| Compound | Space group | System | Method | Result |
|---|---|---|---|---|
| CePaN2Se | Cm | - | r²SCAN | local magnetic moment on Ce 0.88 μ_B; local magnetic moment on Pa 0.03 μ_B |
| CrNi7 | P4/mmm | - | r²SCAN | width of the photon-energy range with hyperbolic dispersion 0.00 eV |
| CrSbS4 | C2/m | - | r²SCAN | Néel point 109 K; magnon bandwidth 52 meV |
| Ti5Co | P63/mmc | - | r²SCAN | number of electrons per f.u. not assigned to any atom 0.11 |
| K2Na2HgAs2 | R-3m | - | r2SCAN+rVV10 | main component V_zz of the EFG tensor at Hg -70.0 ×10²¹ V/m²; asymmetry parameter η of the Hg EFG tensor 0.00; Hg NQCC (absolute value) 655 MHz; Hg NQR frequency ν_NQR (highest line) 328 MHz |
| TaIrCu | Imm2 | 193Ir Mössbauer spectrum | r²SCAN | nuclear quadrupole splitting of Ir 2.12 mm/s; main component V_zz of the EFG tensor at Ir 12.8 ×10²¹ V/m²; asymmetry parameter η of the Ir EFG tensor 0.67 |
| Cs2SrEuBi2 | P-4m2 | - | r2SCAN+U | smallest spin wave velocity 0.27 km/s |
| Mn3PS8 | R-3m | - | r2SCAN + spin-orbit coupling | μ_orb of Mn (spins ∥ c) 0.007 μ_B; μ_orb of Mn (spins ∥ a) 0.004 μ_B |